Simulation summary

Crystal	System	Functional	Remark	Vertical ionization potential [eV]	Adiabatic ionization energy [eV]	Vertical EA [eV]	Adiabatic electron affinity [eV]	Anion vertical detachment energy [eV]
gaseous Se(OEt)	name: ethoxoselenium	ωB97M-V//ωB97X-D3(BJ)	not checked against measurements	8.77	8.56	1.55	1.82	1.96